Computed values

compound; space group; system; method; remark; C_Q(⁶⁹Ga) [MHz]; N↑ − N↓ in the atom's Voronoi cell [electrons]
wurtzite GaN; P63mc; Mg on Ga's site next to a vacancy of N, charge +1, spin 1/2, about Cs symmetry, nucleus: Ga with 4 N at 1.93 to 1.98 Å, 3.06 Å from the atom with the most spin, mean of 2 alike, the lower in isotropic coupling's size of 2 such; r2SCAN on HSE06 geometries; this charge is never the stable one; 10.7; 0.004